DFT-PBE predicts that PtAu3Ag (P1) (remark: doubtful: it includes the strain energy of another functional's geometry) has a mixing enthalpy with respect to C2/m Au4Ag and C2/m Pt4Ag of 9.924 meV per atom.

DFT-PBE predicts that Pt3AuAg (P-1) (remark: doubtful: it includes the strain energy of another functional's geometry) has a mixing enthalpy with respect to C2/m Au4Ag and C2/m Pt4Ag of 32.92 meV per atom.